{"compound": "Nb6WAl", "space_group": "Cmmm", "method": "r²SCAN+SOC", "density of states within about 0.2 eV of the Fermi level [states/eV per atom]": 0.762}
{"compound": "SiCl4 (tetrachlorosilane)", "space_group": "I-42m", "method": "HSE06+D3", "lowest optical phonon at the zone centre (negative if imaginary) [cm⁻¹]": 43.82}
{"compound": "Ti5MoSb2", "space_group": "P-4m2", "method": "HSE06", "formation energy [eV per atom]": -0.4}
{"compound": "BeCu2SnTe4", "space_group": "I-4", "system": "-2.4% [100] uniaxial strain", "method": "HISS", "volume [Å³ per atom]": 27}